DFT results

We ran transition-state theory on r2SCAN+rVV10 on the reaction H* + H* → H2(g) (recombinative desorption) at two neighbouring top atoms (Ga-H and Ga-H) on H-covered GaN(0001), with one In atom in the nearest like top site that isn't bonded to the site (H coverage of 3/4 monolayer, surface supercell of 1.05 nm²) (remark: this method missed its lab check on barriers) and found that its lg(k/s⁻¹) at 700 °C is 1.4, its lg(k/s⁻¹) at 900 °C is 3.7 and its lg(k/s⁻¹) at 1100 °C is 5.3.
We ran HSE06 on r2SCAN geometries on β-phase Ga2O3 (C2/m) at a doping level of 3.2×10²¹ cm⁻³ (Ta substituting for 8.33% of the Ga atoms) (neutral dopants periodically arranged on sites with 6-fold oxygen coordination, undoped lattice constants from r2SCAN, SOC omitted) (remark: not checked against measurements; dopant states pin the Fermi level, so the carrier count is an estimate) and found that its mean energy of the second-lowest majority-spin Ta d level in the conduction band (above the valence band edge) is 6.52 eV, its bottom of the second-lowest majority-spin Ta d level in the conduction band (above the valence band edge) is 6.48 eV, its top of the second-lowest majority-spin Ta d level in the conduction band (above the valence band edge) is 6.60 eV, its filling of the second-lowest majority-spin Ta d level in the conduction band is 0.0 % and its share on Ta of the second-lowest majority-spin Ta d level in the conduction band is 72 %.
We ran LAK on r2SCAN geometries on an O atom (bonded to 1 In, 2 Ga and 1 Zn; 3.40 Å from the defect) at interstitial H (charge -1; as a hydroxyl; nearest metals Ga at 2.4 Å, Zn at 2.4 Å, Ga at 2.6 Å, In at 2.8 Å and Zn at 2.9 Å) in In-Ga-Zn oxide (amorphous, 2:2:1 metal atomic ratio) (remark: such values missed their lab check; a learned potential made the glass; it may ionize in a larger cell; metals trap two of the electrons, and in HSE06 such forms are almost never as stable as charge +1) and found that its ¹⁷O quadrupole coupling constant (C_Q) is -3.00 MHz.
We ran HSE06 on r2SCAN+rVV10 geometries on Gd-doped rocksalt Al0.83Sc0.17N with 4.17% of the cation sites substituted (cell and ions relaxed to zero stress, single Al38Sc8Gd2N48 SQS cell) (remark: this method missed its lab check; 4f levels left out) and found that its computed band gap Eg (counting any defect levels) is 2.83 eV.
We ran r2SCAN with semicore states on the 48 Zn atoms in In-Ga-Zn oxide (amorphous, 1:1:4 metal atomic ratio) (pristine structure from quench run 3) (remark: such values missed their lab check; a learned potential made the glass) and found that its mean absolute ⁶⁷Zn quadrupolar coupling constant C_Q over all sites is 18.8 MHz, its ⁶⁷Zn QCC C_Q (mean magnitude over the 40 atoms with oxygen coordination number 4) is 19.1 MHz and its ⁶⁷Zn QCC C_Q (mean magnitude over the 7 atoms with oxygen coordination number 5) is 17.7 MHz.
When the reaction Si-CH3 + HF → Si-F + CH4 of one molecule with one Si-CH3 bond in carbon-doped oxide (SiCOH) with one CH3 for every three Si (amorphous Si30C10O55H30 model) (for one representative 1.84 Å Si–C bond, attacked Si coordinated by 3 O and 1 C, leaving C by 3 H and 1 Si, at 111°, 111° and 111° to the breaking bond) is calculated with transition-state theory on r2SCAN+rVV10 (remark: not checked against measurements; the glass is a bond-switching model; may be several orders of magnitude too high; no tunnelling or back reaction), the lg k at 25 °C (rate constant k in s⁻¹, reactant molecule already beside the bond) is -19.2 and the log10 of the reaction rate per bond in s⁻¹ at 25 °C, in equilibrium with the gas at 1 bar is -19.2.
When a substitutional Be impurity (Be_Si) in diamond cubic Si (Fd-3m, cubic) (spin-polarized, total moment 1 μB at charge state -1 and 0 μB at charge state -2) is calculated with HISS (remark: this method missed its lab check), the trap level Et − Ev (-/2-) is 0.59 eV and the trap depth Ec − Et (-/2-) is 0.83 eV.
When a surface Ru atom (bonded to 6 Al and 4 Ru, and to F of the adsorbate; level with the adsorbate-free surface's top heavy atom) beside reacted XeF2 (split into Xe (on Ru), F (on Al) and F (on Al and Ru)) on bare RuAl(110) (coverage 1.00 per nm²) is calculated with PBEsol ΔSCF on r2SCAN+rVV10 geometries (remark: its lab check passed, but had no case like this; other products may be lower), the Ru 3d5/2 binding energy shift relative to the substrate peak is -0.12 eV.
When monoclinic MoTe2 (crystal structure from r2SCAN, cell edges b, a, c in order of increasing length) is calculated with r2SCAN + Boltzmann transport with a constant mean free path (remark: this method missed its lab check; without dispersion, so weakly bound layers or chains may lie too far apart; so anisotropic that a polycrystal's value can lie far from the mean), the direction-averaged ordinary low-field Hall coefficient RH at 295 K (negative for electrons) is -55.6 ×10⁻¹⁰ m³/C.
We ran ωB97M-V//ωB97X-D3(BJ) on the gas-phase metathesis of TiI4 with SiH3N(CH3)2 to form Ti(N(CH3)2)I3 and SiH3I (remark: not checked against measurements) and found that its ΔH‡ (298 K, singlet path, vs. separated reactants) is 51.9 kJ/mol.
We ran DFT-HSE06 on an added F atom (bonded to 1 C at 1.39 Å; 0.5 Å into the amorphous SiO2 from the interface at the Si face (0001) of 4H-SiC) at a C dangling bond (backed by three C, a C on a Si site of the top layer) with added F (charge 0; 0.2 Å into the 4H-SiC from the interface at the Si face (0001) of 4H-SiC) in a stack of SiO2 on the polar planes of SiC (4H polytype, model 4) (remark: one small model of the interface) and found that its q_F (IAO, ground state) is -0.31 e.
When an adlayer of MoCp on Mo(110) (1.12 nm² surface supercell) is calculated with rev-vdW-DF2 (remark: lies above a mixture of thinner and denser layers in rev-vdW-DF2), the Φ at 1.8 adsorbates per nm² is 3.90 eV and the mean Bader charge per adsorbate at 1.8 per nm² is -0.36 e.